{"formula": "Mn2FeGe3", "sg": "Cmmm, No. 65", "case": "neutral Ge_Fe center, vs. pure elements, 36 atoms/cell", "xc": "SevenNet-0 (machine-learned potential)", "E_form [eV]": 1.4}
{"formula": "La3Pt3Ni", "sg": "Imm2, No. 44", "xc": "HSE12s", "electronic density of states near the Fermi level (within about 0.2 eV) [states/eV per atom]": 0.585}
{"formula": "rubidium chloride (RbCl)", "sg": "R3m, No. 160", "case": "S_Cl center (site 2 of 2), 1/14 substitution", "xc": "r2SCAN", "energy of substitution [eV]": 3.4}
{"formula": "(100)-oriented Ba2Y2Ge2O surface", "sg": "I4/mmm, No. 139", "case": "7.0 Å thin film", "xc": "r2SCAN", "surface energy γ [J m⁻²]": 1.1}
{"formula": "SrPtPoO6", "sg": "P312", "xc": "PET-MAD-S 1.6 (machine-learned potential)", "volume [Å³/atom]": 15}
{"formula": "RaSr2F6", "sg": "I4/mmm, No. 139", "xc": "HSE06", "calculated band gap [eV]": 8.0}
{"formula": "Ta6GaSb", "sg": "Pm-3", "case": "Sc substituting for Ta, 1 in 24", "xc": "r2SCAN", "energy of substitution [eV]": 0.1}
{"formula": "CeHg3", "sg": "P63/mmc", "xc": "SCAN+rVV10", "electronic density of states near the Fermi level (within about 0.2 eV) [states/eV per atom]": 1.073, "spin polarization near the Fermi level [%]": 35.80, "largest atomic spin magnetic moment [μ_B]": 0.952}
{"formula": "Hf6FeIn2", "sg": "P-62m, No. 189", "case": "Ag_In center, 1/6 substitution", "xc": "r²SCAN-L", "electronic density of states near the Fermi level (within about 0.4 eV) [states/eV per atom]": 1.047}
{"formula": "kyanite (Al2SiO5)", "case": "Pt_Al center (site 4 of 4), 1/8 substitution", "xc": "optB86b-vdW", "total spin moment per cell [μ_B]": 1, "largest atomic spin magnetic moment [μ_B]": 0.613}
{"formula": "TaCo5Al4", "sg": "P4/mmm, No. 123", "xc": "BLYP", "remark": "doubtful: it includes the strain energy of another functional's geometry", "ΔH_f [eV atom⁻¹]": -0.5}
{"formula": "(010)-oriented Sr6GeN2 surface", "sg": "C2/m, No. 12", "case": "7.9 Å thin film", "xc": "r²SCAN+D3(BJ)", "electronic density of states near the Fermi level (within about 0.2 eV) [states/eV per atom]": 0.526}
{"formula": "ZnTeMoO6", "sg": "P21212", "case": "sheet, 1 layer", "xc": "r²SCAN+rVV10", "ΔH_f [eV atom⁻¹]": -1.7}
{"formula": "tetradymite-type Sb2SeTe2", "sg": "R-3m, No. 166", "case": "Ti_Sb center, 1/14 substitution", "xc": "r²SCAN+D3(BJ)", "remark": "doubtful", "energy of substitution [eV]": -1.8}
{"formula": "Zr4ZnCdO", "sg": "P-1, No. 2", "xc": "PBEsol", "ΔH_f [eV atom⁻¹]": -0.9}
{"formula": "SnGe4SiN8", "sg": "F-43m, No. 216", "xc": "HSE06", "ΔH_f [eV atom⁻¹]": 0.0}
{"formula": "silver aluminum oxide (AgAlO2)", "sg": "I-42d, No. 122", "xc": "PBEsol", "ΔH_f [eV atom⁻¹]": -1.9}
{"formula": "U2N3", "sg": "P-3m1", "case": "(10-11) surface, 8.3 Å film", "xc": "LDA", "magnetic moment per atom [μB per atom]": 0.5}
{"formula": "(11-20)-oriented HfCu2 surface", "sg": "P6/mmm, No. 191", "case": "6.3 Å thin film", "xc": "vdW-DF3-opt2", "remark": "doubtful: it includes the strain energy of another functional's geometry", "surface energy γ [J m⁻²]": 2.2}
{"formula": "Hf2TiNbN4", "sg": "I-4m2", "case": "neutral Hf vacancy (site 2 of 2), 32-atom cell", "xc": "r2SCAN", "mean radial shift ⟨Δr⟩ of the defect's first neighbours (negative if inward) [Å]": 0.030, "largest displacement magnitude among host-lattice atoms [Å]": 0.149}
{"formula": "(10-10)-oriented SrAu6Ge surface", "sg": "R-3m, No. 166", "case": "9.9 Å thin film", "xc": "PBEsol", "electronic density of states near the Fermi level (within about 0.2 eV) [states/eV per atom]": 0.335}
{"formula": "(110)-oriented MnRu5Ga4 surface", "sg": "P4/mmm, No. 123", "case": "8.4 Å thin film", "xc": "WC", "work function [eV]": 4.6}
{"formula": "(110)-oriented GaSnBi surface", "sg": "I4mm, No. 107", "case": "12.2 Å thin film", "xc": "PBEsol", "remark": "doubtful", "electronic density of states near the Fermi level (within about 0.2 eV) [states/eV per atom]": 0.436}
{"formula": "Hf3Fe2Cu", "sg": "P4/mmm", "case": "(110) surface, 8.7 Å film", "xc": "PBEsol", "surface energy γ [J m⁻²]": 2.1}